{"formula": "aqueous [CeF5(OH)]²⁻", "case": "octahedral, singlet", "xc": "B3LYP-D4/C-PCM with no outer waters", "smallest bond length between Ce and F [Å]": 2.191, "maximum Ce–F bond length [Å]": 2.197, "Ce–OOH distance [Å]": 2.217}